DFT results

Ta2Co2Al in P4/mbm; r²SCAN; formation enthalpy -0.23 eV/atom
TiNbCo6 in Fm-3m; PET-OMat-S (machine-learned potential); formation enthalpy -0.21 eV/atom